Computed values

According to r2SCAN+rVV10, Ruddlesden-Popper Sr3Zr2O7 ((001) film at +2% biaxial strain, space group Cmc21) (remark: not checked against measurements) has a fractional contribution of oxygen to the valence band edge of 0.95, a CBM Zr fraction of 0.84, a CBM Sr fraction of 0.10 and a CBM O fraction of 0.05.
According to r2SCAN+rVV10, the rock-salt phase of MgO (coherent (001) epitaxy on NbN, no misfit relaxation, film symmetry I4/mmm) (remark: not checked against measurements) has a fractional contribution of oxygen to the valence band edge of 0.99, a CBM Mg fraction of 0.50 and a CBM O fraction of 0.50.
According to r2SCAN+rVV10, anatase TiO2 with 2 In for Ti and 1 W for Ti in 8 formula units (lowest arrangement found, stress-free, space group P1) (remark: not checked against measurements) has a fractional contribution of oxygen to the valence band edge of 0.95 and a CBM Ti fraction of 0.97.
At the r2SCAN+rVV10 level, a (001)-oriented rock-salt SrO/BaO superlattice (periodic 3/1 stack of cation planes, vanishing stress tensor, sp. gr. P4/mmm) (remark: not checked against measurements) shows a fractional contribution of oxygen to the valence band edge of 0.84, a fractional contribution of barium to the valence band edge of 0.15, a CBM Sr fraction of 0.69 and a CBM Ba fraction of 0.29.
At the r2SCAN+rVV10 level, anatase TiO2 with 2 Nd for Ti and 1 O vacancy in 16 formula units (lowest arrangement found, stress-free, space group P1) (remark: not checked against measurements; 4f levels left out) shows a fractional contribution of oxygen to the valence band edge of 0.94, a fractional contribution of titanium to the valence band edge of 0.05 and a CBM Ti fraction of 0.96.
At the r2SCAN+rVV10 level, perovskite BaTiO3 ((110) film at 0% biaxial strain, space group R3m) (remark: not checked against measurements) shows a fractional contribution of oxygen to the valence band edge of 0.99, a CBM Ti fraction of 0.89 and a CBM O fraction of 0.10.
According to r2SCAN+rVV10, oxygen-deficient Mg-doped rutile TiO2 (1 Ti-site Mg and 1 O vacancy in 16 f.u.) (minimum-energy configuration among those examined, no residual stress, sp. gr. Cm) (remark: not checked against measurements) has a fractional contribution of oxygen to the valence band edge of 0.98, a CBM Ti fraction of 0.95 and a CBM O fraction of 0.05.
According to r2SCAN+rVV10, anatase TiO2 with 4 Ta for Ti and 1 Ti vacancy in 16 formula units (lowest arrangement found, stress-free, space group P-4m2) (remark: not checked against measurements) has a fractional contribution of oxygen to the valence band edge of 0.98, a CBM Ti fraction of 0.86 and a CBM Ta fraction of 0.11.
At the r2SCAN+rVV10 level, perovskite (SrTiO3)_4 containing 1 substitutional Ba at Sr positions ((001) film at -2% biaxial strain, space group Cmm2) (remark: not checked against measurements; for one orientation of the dopants; its symmetry isn't settled) shows a fractional contribution of oxygen to the valence band edge of 0.99 and a CBM Ti fraction of 0.95.
According to r2SCAN+rVV10, rutile TiO2 with 1 Si for Ti in 8 formula units (stress-free, space group C2/m) (remark: not checked against measurements) has a fractional contribution of oxygen to the valence band edge of 0.98, a CBM Ti fraction of 0.92 and a CBM O fraction of 0.07.
At the r2SCAN+rVV10 level, perovskite (CaTiO3)_8 containing 2 substitutional Sn at Ti positions (stress-free P21 structure, one SQS configuration) (remark: not checked against measurements) shows a fractional contribution of oxygen to the valence band edge of 0.95 and a CBM Ti fraction of 0.95.
According to r2SCAN+rVV10, rutile-type TiO2 ((001) film at 25% of the full misfit strain on MoO2, space group I212121) (remark: not checked against measurements; its symmetry isn't settled) has a fractional contribution of oxygen to the valence band edge of 0.95, a fractional contribution of titanium to the valence band edge of 0.05 and a CBM Ti fraction of 0.96.
At the r2SCAN+rVV10 level, Ruddlesden-Popper-type Ca2ZrO4 (Pbca, epitaxial (001) film, biaxial strain 0%) (remark: not checked against measurements) shows a fractional contribution of oxygen to the valence band edge of 0.94, a fractional contribution of calcium to the valence band edge of 0.05, a CBM Zr fraction of 0.81, a CBM Ca fraction of 0.14 and a CBM O fraction of 0.05.
At the r2SCAN+rVV10 level, (B, Ta) co-doped rutile TiO2 with 1 B and 1 Ta on Ti sites in 8 formula units (space group P1, fully optimized lattice, most stable atomic arrangement found) (remark: not checked against measurements) shows a fractional contribution of oxygen to the valence band edge of 0.97, a CBM Ti fraction of 0.90 and a CBM O fraction of 0.06.
According to r2SCAN+rVV10, anatase TiO2 with 2 Al for Ti and 2 F for O in 8 formula units (lowest arrangement found, stress-free, space group P2221) (remark: not checked against measurements) has a fractional contribution of oxygen to the valence band edge of 0.96 and a CBM Ti fraction of 0.98.
At the r2SCAN+rVV10 level, perovskite SrSnO3 ((111) film at +2% biaxial strain, space group P21/c) (remark: not checked against measurements) shows a fractional contribution of oxygen to the valence band edge of 0.95, a CBM O fraction of 0.51 and a CBM Sn fraction of 0.45.
At the r2SCAN+rVV10 level, rutile TiO2 with 1 Lu_Ti and 1 H_i per 8-f.u. cell (space group P1, fully optimized lattice, most stable atomic arrangement found) (remark: not checked against measurements; 4f levels left out) shows a fractional contribution of oxygen to the valence band edge of 0.97 and a CBM Ti fraction of 0.95.
According to r2SCAN+rVV10, oxygen-deficient Al-doped rutile TiO2 (2 Ti-site Al and 1 O vacancy in 8 f.u.) (most stable configuration found, (001)-oriented film, -2% in-plane biaxial strain, Cm symmetry) (remark: not checked against measurements) has a fractional contribution of oxygen to the valence band edge of 0.98, a CBM Ti fraction of 0.90 and a CBM O fraction of 0.09.
According to r2SCAN+rVV10, (Al, Ta) co-doped rutile TiO2 with 1 Al and 1 Ta on Ti sites in 8 formula units (most stable configuration found, (110)-oriented film, -2% in-plane biaxial strain, Cm symmetry) (remark: not checked against measurements; for one orientation of the dopants) has a fractional contribution of oxygen to the valence band edge of 0.98, a CBM Ti fraction of 0.84, a CBM O fraction of 0.08 and a CBM Ta fraction of 0.07.
At the r2SCAN+rVV10 level, Ruddlesden-Popper Sr2TiO4 with 2 Sr replaced by Pb per 4 formula units (most stable configuration found, cell and ions fully relaxed, P-1 symmetry) (remark: not checked against measurements) shows a fractional contribution of oxygen to the valence band edge of 0.69, a fractional contribution of lead to the valence band edge of 0.28, a CBM Ti fraction of 0.92 and a CBM O fraction of 0.06.
According to r2SCAN+rVV10, the 16-formula-unit anatase TiO2 cell containing 1 substitutional Sr_Ti and 2 interstitial H_i (space group C2, fully optimized lattice, most stable atomic arrangement found) (remark: not checked against measurements) has a fractional contribution of oxygen to the valence band edge of 0.97 and a CBM Ti fraction of 0.96.
According to r2SCAN+rVV10, tungsten-doped TiO2 (anatase) with titanium vacancies (Ti sites per 8 f.u.: 2 substituted, 1 empty) (space group P2, fully optimized lattice, most stable atomic arrangement found) (remark: not checked against measurements) has a fractional contribution of oxygen to the valence band edge of 0.98, a CBM Ti fraction of 0.61, a CBM W fraction of 0.28 and a CBM O fraction of 0.10.
According to r2SCAN+rVV10, rutile TiO2 with 4 Hf for Ti in 8 formula units (one quasi-random cell, stress-free, space group Cm) (remark: not checked against measurements) has a fractional contribution of oxygen to the valence band edge of 0.99, a CBM Ti fraction of 0.86, a CBM Hf fraction of 0.08 and a CBM O fraction of 0.06.
At the r2SCAN+rVV10 level, TiO2 crystallized in the anatase phase ((100) film, +2% epitaxial strain, Imma phase) (remark: not checked against measurements) shows a fractional contribution of oxygen to the valence band edge of 0.98 and a CBM Ti fraction of 0.98.
At the r2SCAN+rVV10 level, rutile TiO2 with 1 Al_Ti and 1 Li_i per 8-f.u. cell (space group P1, fully optimized lattice, most stable atomic arrangement found) (remark: not checked against measurements) shows a fractional contribution of oxygen to the valence band edge of 0.97, a CBM Ti fraction of 0.92 and a CBM O fraction of 0.08.
At the r2SCAN+rVV10 level, oxygen-deficient Al-doped rutile TiO2 (2 Ti-site Al and 1 O vacancy in 16 f.u.) (lowest arrangement found, stress-free, space group Fmm2) (remark: not checked against measurements) shows a fractional contribution of oxygen to the valence band edge of 0.98, a CBM Ti fraction of 0.95 and a CBM O fraction of 0.05.
At the r2SCAN+rVV10 level, rutile-type TiO2 ((100) film strained 25% of the way to the lattice of RuO2, space group Pnnm) (remark: not checked against measurements; its symmetry isn't settled) shows a fractional contribution of oxygen to the valence band edge of 0.98 and a CBM Ti fraction of 0.97.
According to r2SCAN+rVV10, perovskite SrHfO3 with 2 Sc for Hf and 1 O vacancy in 8 formula units (lowest arrangement found, stress-free, space group Pm) (remark: not checked against measurements) has a fractional contribution of oxygen to the valence band edge of 0.94, a CBM Sc fraction of 0.34, a CBM Sr fraction of 0.31, a CBM O fraction of 0.30 and a CBM Hf fraction of 0.05.
According to r2SCAN+rVV10, perovskite SrTiO3 with 2 Y for Ti and 1 O vacancy in 4 formula units (lowest arrangement found, stress-free, space group Pm) (remark: not checked against measurements) has a fractional contribution of oxygen to the valence band edge of 0.96, a CBM Ti fraction of 0.56, a CBM O fraction of 0.24 and a CBM Sr fraction of 0.18.
At the r2SCAN+rVV10 level, rutile TiO2 with 1 In for Ti and 1 interstitial H in 8 formula units (lowest arrangement found, stress-free, space group P1) (remark: not checked against measurements) shows a fractional contribution of oxygen to the valence band edge of 0.98, a CBM Ti fraction of 0.95 and a CBM O fraction of 0.05.
At the r2SCAN+rVV10 level, rutile-type TiO2 ((100) film strained 50% of the way to the lattice of SnO2, space group Pnn2) (remark: not checked against measurements) shows a fractional contribution of oxygen to the valence band edge of 0.99, a CBM Ti fraction of 0.95 and a CBM O fraction of 0.05.
According to r2SCAN+rVV10, a SrTiO3-based perovskite alloy with 1 La on the Sr sublattice and 1 Al on the Ti sublattice per 4 formula units (epitaxial (001) film at a biaxial strain of +1%, most stable of the arrangements tested, P1 structure) (remark: not checked against measurements; for one orientation of the dopants) has a fractional contribution of oxygen to the valence band edge of 0.97 and a CBM Ti fraction of 0.95.